diamond cubic Si, defect pair of substitutional Au and substitutional S, net magnetization 1 μB (q = 0), 0 μB (q = -1) | r²SCAN (remark: such values missed their lab check) | effective harmonic phonon energy of the q = 0 potential energy curve in the 0/-1 configuration coordinate diagram 16 meV | reorganisation energy λ for q = -1, starting at the q = 0 equilibrium geometry 0.10 eV | Huang–Rhys factor in charge state -1, starting from the geometry of charge state 0 6.6 | effective harmonic phonon energy of the q = -1 potential energy curve in the 0/-1 configuration coordinate diagram 15 meV
ZrSiO4 (space group I4_1/amd, no. 141), Ce substituting for Si | HSE (remark: less sure for a partly filled d or f shell; a charge may not be stable; the host's gap may be too narrow; not checked against measurements) | trap level E_t − E_v (0/−1) 4.57 eV | trap depth E_c − E_t (0/−1) 1.89 eV